Calculated properties

Task: estimate the r2SCAN+rVV10 result for iron replacing nickel (Fe_Ni) (site 1 of 2) in Ni3Se4O10Cl2 (C2/m, no. 12) (Fe doping level: 16.7%) (remark: not the ground state).
Answer: total magnetization of the cell 14 μB and largest on-site spin moment 3.560 μB

Task: estimate the SOGGA11 result for Bi substituting for Te in SrTeO3 (P21/c) (1 in 8).
Answer: total magnetization of the cell 1 μB and largest on-site spin moment 0.209 μB

Task: estimate the vdW-DF2 result for lead replacing sodium (Pb_Na) in RhNaFr2F6 (Fm-3m, no. 225) (1 of 4 replaced).
Answer: total magnetization of the cell 0.999 μB and largest on-site spin moment 0.270 μB

Q: What does N12 give for a neutral vacancy on the titanium sublattice (V_Ti) in Ti2CaSrO6 (I-42m, no. 121) (periodic cell with 40 atoms)?
A: The total magnetization of the cell is 4.001 μB and the largest on-site spin moment is 0.409 μB.